Within PBEsol+U, HfZrTiGeO$_8$ (P222, no. 16) (remark: doubtful: the cell and its end members may not have kept one structure) is found to have a formation energy referenced to the P422 phases of HfZrTi$_2$O$_8$ and HfZrGe$_2$O$_8$ of -18.63 meV/atom.